Simulation summary

At the HSE06 ΔSCF on r²SCAN+rVV10 geometries level, an O atom (in C2H5Cl2HfO2; bonded to C and Hf; accepting an H bond from O) of the adsorbed product of the step O-HfCl3* + glycol → O-HfCl2(OCH2CH2OH)* + HCl (earlier: HfCl4 binds at O-H and loses Cl as HCl) on (101) face of alpha-cristobalite SiO2 carrying 4.9 hydroxyls per square nanometre as single silanols (surface coverage 0.61 nm⁻²) (remark: its lab check passed, but had no case like this; the product may have lower forms) shows a core-level O 1s binding energy (from the vacuum level of the adsorbate-free surface, calibrated to one measured line) of 537.45 eV and a core-level O 1s binding-energy shift (relative to the substrate's own line) of -0.50 eV.
According to r²SCAN ΔSCF, an O atom (bonded to 2 Hf at 1.95 to 1.97 Å with an angle of 108°; 2.7 Å from the defect's centre; 4.3 Å into the monoclinic HfO2(010) from the electrode's outer plane) at interstitial O (2.1 Å into the monoclinic HfO2(010) from the electrode's outer plane) in a stack of MIM structure with a monoclinic HfO2(010) dielectric and TiN(001) electrodes (remark: atoms' shifts narrowly missed their lab check; one small model of the interface; the stack has a lower, rebuilt form; includes a wider rearrangement of the stack; atoms move off their sites; the oxide's binding energies are probably too high) has a core-level O 1s binding energy (from the Fermi level, calibrated to one measured line) of 530.17 eV.
At the PBEsol ΔSCF on r²SCAN+rVV10 geometries level, a surface O atom (bonded to 3 Al; level with the surface's top heavy atom; one of 10 alike) of clean (1-102) face of Al2O3 in the alpha phase shows a core-level O 1s binding energy (from the vacuum level, calibrated to one measured line) of 535.41 eV and a core-level O 1s binding-energy shift (relative to the substrate's own line) of -0.72 eV.
According to PBEsol ΔSCF on r²SCAN+rVV10 geometries, a surface O atom (bonded to 3 Ru, and to Mo of the adsorbate; level with the adsorbate-free surface's top heavy atom) beside intact adsorbed MoCl5 on Ru(0001)-p(2×2)-O (θ = 1/4, hcp sites) (surface coverage 0.99 nm⁻²) (remark: its lab check passed, but had no case like this; at best metastable, as a reacted form is lower) has a core-level O 1s binding energy (from the Fermi level, calibrated to one measured line) of 531.22 eV.
According to HSE06 ΔSCF on r²SCAN+rVV10 geometries, a surface O atom (bonded to 3 Hf, and to Mo of the adsorbate; 1.2 Å below the adsorbate-free surface's top heavy atom) beside the adsorbed product of the step MoO2Cl2 → MoO2Cl* + Cl* on bare m-HfO2(-111) surface (surface coverage 0.76 nm⁻²) (remark: its lab check passed, but had no case like this; the product may have lower forms) has a core-level O 1s binding energy (from the vacuum level of the adsorbate-free surface, calibrated to one measured line) of 535.65 eV and a core-level O 1s binding-energy shift (relative to the substrate's own line) of 0.17 eV.
According to HSE06 ΔSCF on r²SCAN+rVV10 geometries, a surface O atom (bonded to Zn and Ga, and to Si of the adsorbate; 0.5 Å below the adsorbate-free surface's top heavy atom) beside reacted Si2Cl6 (split into Cl5Si2 (on O) and Cl (on Ga)) on InGaZnO4 (amorphous, 6.9 surface OH per nm²) (surface coverage 0.86 nm⁻²) (remark: its lab check passed, but had no case like this; one small patch, and a learned potential made the glass; the surface is metastable, as it has a lower form; other products may be lower) has a core-level O 1s binding energy (from the vacuum level of the adsorbate-free surface, calibrated to one measured line) of 536.45 eV and a core-level O 1s binding-energy shift (relative to the substrate's own line) of 1.91 eV.
According to r²SCAN ΔSCF on r²SCAN+rVV10 geometries, a surface O atom (bonded to H and Si, and to Hf of the adsorbate; level with the adsorbate-free surface's top heavy atom) beside the adsorbed product of the step O-H* + HfCl4 → O-HfCl3* + HCl on Si(100)-(2×1) with every dimer capped by one OH and one H, the OH groups aligned on one side of the row (surface coverage 0.85 nm⁻²) (remark: its lab check passed, but had no case like this; the product may have lower forms) has a core-level O 1s binding energy (from the vacuum level of the adsorbate-free surface, calibrated to one measured line) of 537.30 eV.
At the r²SCAN ΔSCF on r²SCAN+rVV10 geometries level, an O atom (bonded to C and Si; one of 3 alike) of gaseous trimethoxy(phenyl)silane (SiPh(OMe)3) (in the isolated-molecule limit) shows a core-level O 1s binding energy (from the vacuum level, calibrated to one measured line) of 537.81 eV, a core-level O 1s binding-energy shift (relative to O bonded to 2 H in gaseous H2O) of -2.09 eV, an initial-state part of the O 1s shift (relative to O bonded to 2 H in gaseous H2O) of -0.29 eV and a final-state (screening) part of the O 1s shift (relative to O bonded to 2 H in gaseous H2O) of -1.80 eV.
According to r²SCAN ΔSCF on r²SCAN+rVV10 geometries, an O atom (in CHO2, which has no bond to the surface; bonded to C; accepting 2 H bonds from N; one of 2 alike) of reacted HCOOH (split into CHO2 (with no bond to the surface) and H (on N)) on AlN(0001) with NH3 adsorbed on a quarter of the first-layer Al atoms and NH2 on all the others (surface coverage 1.00 nm⁻²) (remark: its lab check passed, but had no case like this; the slab has an unscreened polarization field; the slab's own field lowers the top's lines by roughly 0.55 eV against the substrate's; other products may be lower) has a core-level O 1s binding energy (from the vacuum level of the adsorbate-free surface, calibrated to one measured line) of 534.77 eV.
According to RPBE ΔSCF on r²SCAN+rVV10 geometries, an O atom (bonded to C, and to 2 Mo of the surface) of intact adsorbed tricarbonyl(2,3-dimethylbutadiene)ruthenium on (110) surface of molybdenum with a 2×1 superstructure of oxygen in threefold hollows at half-monolayer coverage (surface coverage 0.89 nm⁻²) (remark: its lab check passed, but had no case like this; at best metastable, as a reacted form is lower) has a core-level O 1s binding energy (from the Fermi level, calibrated to one measured line) of 531.29 eV.
According to HSE06 ΔSCF, the mean line of the regular O atoms inside the amorphous HfO2 in a stack of amorphous HfO2/amorphous In3GaZn2O8 heterostructure (remark: one small model of the interface; includes this model's interface dipole) has a core-level O 1s binding energy (from the valence band maximum of amorphous In3GaZn2O8, calibrated to one measured line) of 527.68 eV.
According to PBEsol ΔSCF on r²SCAN+rVV10 geometries, a surface O atom (bonded to 3 Mg, and to Hf of the adsorbate; 0.1 Å above the adsorbate-free surface's top heavy atom) beside the adsorbed product of the step O-H* + Hf(NMe2)4 → O-Hf(NMe2)3* + HNMe2 on hydroxylated (111) surface of MgO with a bridging OH coverage of 13.1 nm⁻² (surface coverage 1.09 nm⁻²) (remark: its lab check passed, but had no case like this; the product may have lower forms) has a core-level O 1s binding energy (from the vacuum level of the adsorbate-free surface, calibrated to one measured line) of 532.04 eV and a core-level O 1s binding-energy shift (relative to the substrate's own line) of -0.32 eV.